First-principles data

Ga2InNSb2 [No. 8] by PET-OMat-S (machine-learned potential) → average volume per atom 24.1 Å3/atom